First-principles data

Formula & System & Method & Mean C–N distance (defect C to 3 N neighbours) [Å] \\
\hline
beta-Si$_{3}$N$_{4}$ & pair made of a N-site vacancy and Si-site C (V$_{N}$–C$_{Si}$), charge 0, Cs symmetry & PBEsol at r2SCAN's lattice & 1.451 \\